Within HSE06 on r2SCAN geometries, a Zn atom (bonded to 3 O; to 4 O without the defect; 2.25 Å from the defect) at an O vacancy with one H 3.7 Å away (charge -1; as H on metal; the missing O was bonded to 2 Ga and 1 Zn; the metals nearest to the vacant site are Zn at 1.4 Å, In at 1.9 Å, Zn at 2.3 Å, Ga at 3.0 Å and Zn at 3.3 Å) in amorphous phase of In-Ga-Zn-O with 1:1:2 cation stoichiometry (remark: such values missed their lab check; a learned potential made the glass; metals trap two of the electrons, and in HSE06 such forms are almost never as stable as charge +1) is found to have a quadrupole coupling C_Q of ⁶⁷Zn of 46.7 MHz. Within LAK on r2SCAN geometries, a Zn atom (bonded to 4 O at 1.88 to 2.11 Å) in amorphous phase of In-Ga-Zn-O with 1:2:1 cation stoichiometry (sample 8, generated by quenching, no defect introduced) (remark: such values missed their lab check; a learned potential made the glass; the sign means little, as η is near 1) is found to have a quadrupole coupling C_Q of ⁶⁷Zn of 24.1 MHz. A Zn atom (bonded to 4 O; 3.24 Å from the defect) at an O vacancy (charge +2; the missing O was bonded to 1 Ga and 2 Zn; nearest metals Zn at 1.7 Å, Ga at 2.6 Å, Zn at 3.1 Å, Zn at 3.2 Å and Ga at 3.3 Å) in amorphous Ga-Zn oxide (Ga:Zn = 1:2) was studied in r2SCAN meta-GGA (remark: such values missed their lab check; a learned potential made the glass), where its quadrupole coupling C_Q of ⁶⁷Zn equals 23.8 MHz and its field-gradient asymmetry η equals 0.37. Within r2SCAN with semicore states, a Zn atom (bonded to 4 O at 1.95 to 1.98 Å) in amorphous phase of In-Ga-Zn-O with 1:3:6 cation stoichiometry (sample 5, generated by quenching, no defect introduced) (remark: such values missed their lab check; a learned potential made the glass) is found to have a quadrupole coupling C_Q of ⁶⁷Zn of 11.5 MHz.